r2SCAN+DMFT at 600 K with a fixed double counting, paramagnetic predicts that LuVGe (space group I4/mmm) (double counting: fixed, bands: r2scan, kelvin: 600) has a DMFT bandgap E_g in the PM phase of 0.0 eV, a largest screened local moment along one axis from paramagnetic DMFT of 0.90 μ_B and a max. local √⟨m_z²⟩ (DMFT) of 2.05 μ_B.

PBEsol+DMFT at 600 K with a fixed double counting, paramagnetic gives ZrMnFe (space group No. 74) (double counting: fixed, kelvin: 600) a DMFT bandgap E_g in the PM phase of 0.0 eV, a DMFT mass enhancement 1/Z of 2.80, a DMFT Sommerfeld coefficient per mole of formula units of 47.0 mJ/(mol K²), a long-time local moment from DMFT of 1.80 μ_B and a DMFT instantaneous local magnetic moment of 2.64 μ_B.

PBEsol+DMFT at 600 K with a fixed double counting, paramagnetic predicts that Cr5CoGa3 (space group No. 107) (double counting: fixed, bands: pbesol, kelvin: 600) has a DMFT bandgap E_g in the PM phase of 0.0 eV, a DMFT mass enhancement 1/Z of 1.74, a DMFT Sommerfeld coefficient per mole of formula units of 40.5 mJ/(mol K²), a largest screened local moment along one axis from paramagnetic DMFT of 0.97 μ_B and a max. local √⟨m_z²⟩ (DMFT) of 2.25 μ_B.

r2SCAN+DMFT at 600 K with a fixed double counting, paramagnetic gives Cu3Co3Se8 (space group R-3m) a DMFT bandgap E_g in the PM phase of 0.0 eV and a DMFT mass enhancement 1/Z of 1.06.

r2SCAN+DMFT at 600 K with a fixed double counting, paramagnetic gives Ti2Cr2GaC3 (space group No. 194) (double counting: fixed, bands: r2scan, kelvin: 600) a DMFT bandgap E_g in the PM phase of 0.0 eV, a DMFT mass enhancement 1/Z of 1.48, a DMFT Sommerfeld coefficient per mole of formula units of 17.0 mJ/(mol K²), a largest screened local moment along one axis from paramagnetic DMFT of 0.54 μ_B and a max. local √⟨m_z²⟩ (DMFT) of 1.99 μ_B.

PBEsol+DMFT at 600 K with a fixed double counting, paramagnetic predicts that Lu3Co13B2 (space group No. 65) (double counting: fixed, bands: pbesol, kelvin: 600) has a DMFT bandgap E_g in the PM phase of 0.0 eV, a DMFT mass enhancement 1/Z of 2.07, a DMFT Sommerfeld coefficient per mole of formula units of 194.8 mJ/(mol K²), a largest screened local moment along one axis from paramagnetic DMFT of 0.84 μ_B and a max. local √⟨m_z²⟩ (DMFT) of 1.60 μ_B.

PBEsol+DMFT at 600 K with a fixed double counting, paramagnetic gives Sc3Ni20P6 (space group No. 225) a DMFT bandgap E_g in the PM phase of 0.0 eV, a DMFT mass enhancement 1/Z of 1.30, a DMFT Sommerfeld coefficient per mole of formula units of 45.6 mJ/(mol K²), a max. local √⟨m_z²⟩ (DMFT) of 0.99 μ_B and a largest screened local moment along one axis from paramagnetic DMFT of 0.06 μ_B.

PBEsol+DMFT at 600 K with a fixed double counting, paramagnetic predicts that V6InGa (space group No. 123) (double counting: fixed, bands: pbesol, kelvin: 600) has a DMFT bandgap E_g in the PM phase of 0.0 eV, a DMFT mass enhancement 1/Z of 1.51, a DMFT Sommerfeld coefficient per mole of formula units of 23.1 mJ/(mol K²), a largest screened local moment along one axis from paramagnetic DMFT of 0.54 μ_B and a max. local √⟨m_z²⟩ (DMFT) of 2.06 μ_B.

PBEsol+DMFT at 600 K with a fixed double counting, paramagnetic gives TiCrGe (space group No. 189) (double counting: fixed, bands: pbesol, kelvin: 600) a DMFT bandgap E_g in the PM phase of 0.0 eV, a DMFT mass enhancement 1/Z of 1.96, a DMFT Sommerfeld coefficient per mole of formula units of 26.2 mJ/(mol K²), a largest screened local moment along one axis from paramagnetic DMFT of 1.12 μ_B and a max. local √⟨m_z²⟩ (DMFT) of 2.27 μ_B.

PBEsol+DMFT at 600 K with a fixed double counting, paramagnetic predicts that kagome CsTi3Bi5 (double counting: fixed, kelvin: 600) has a DMFT bandgap E_g in the PM phase of 0.0 eV, a DMFT mass enhancement 1/Z of 1.20, a DMFT Sommerfeld coefficient per mole of formula units of 17.3 mJ/(mol K²), a largest screened local moment along one axis from paramagnetic DMFT of 0.30 μ_B and a max. local √⟨m_z²⟩ (DMFT) of 1.66 μ_B.

PBEsol+DMFT at 600 K, paramagnetic gives Ba8Mo8O23 (space group No. 123) (double counting: following, bands: pbesol, kelvin: 600) a DMFT bandgap E_g in the PM phase of 0.0 eV, a DMFT mass enhancement 1/Z of 2.22, a DMFT Sommerfeld coefficient per mole of formula units of 102.0 mJ/(mol K²), a largest screened local moment along one axis from paramagnetic DMFT of 1.38 μ_B and a max. local √⟨m_z²⟩ (DMFT) of 2.16 μ_B.

r2SCAN+DMFT at 600 K with a fixed double counting, paramagnetic predicts that La3FeTl (space group No. 194) (double counting: fixed, bands: r2scan, kelvin: 600) has a DMFT bandgap E_g in the PM phase of 0.0 eV, a DMFT mass enhancement 1/Z of 1.30, a DMFT Sommerfeld coefficient per mole of formula units of 9.4 mJ/(mol K²), a largest screened local moment along one axis from paramagnetic DMFT of 0.41 μ_B and a max. local √⟨m_z²⟩ (DMFT) of 1.78 μ_B.

PBEsol+DMFT at 600 K with a fixed double counting, paramagnetic predicts that Zr4V3CrAs4 (space group No. 123) has a DMFT bandgap E_g in the PM phase of 0.0 eV, a DMFT instantaneous local magnetic moment of 3 μ_B and a long-time local moment from DMFT of 2.37 μ_B.

r2SCAN+DMFT at 600 K, paramagnetic predicts that Ag4Cu5O10 (space group No. 2) (double counting: following, bands: r2scan, kelvin: 600) has a DMFT bandgap E_g in the PM phase of 0.0 eV, a DMFT mass enhancement 1/Z of 1.26, a DMFT Sommerfeld coefficient per mole of formula units of 13.5 mJ/(mol K²), a largest screened local moment along one axis from paramagnetic DMFT of 0.16 μ_B and a max. local √⟨m_z²⟩ (DMFT) of 0.84 μ_B.

r2SCAN+DMFT at 600 K, paramagnetic gives Nb2VN3 (space group No. 194) (double counting: following, bands: r2scan, kelvin: 600) a DMFT bandgap E_g in the PM phase of 0.0 eV, a largest screened local moment along one axis from paramagnetic DMFT of 1.38 μ_B and a max. local √⟨m_z²⟩ (DMFT) of 2.10 μ_B.

r2SCAN+DMFT at 600 K with a fixed double counting, paramagnetic predicts that Mo3Mn (space group No. 225) (double counting: fixed, bands: r2scan, kelvin: 600) has a DMFT bandgap E_g in the PM phase of 0.0 eV, a DMFT mass enhancement 1/Z of 1.44, a DMFT Sommerfeld coefficient per mole of formula units of 14.4 mJ/(mol K²), a largest screened local moment along one axis from paramagnetic DMFT of 0.77 μ_B and a max. local √⟨m_z²⟩ (DMFT) of 2.13 μ_B.